[DFT-r2SCAN] Sc2HfZrSb2 (No. 115): volume per atom = 23.0 A^3/atom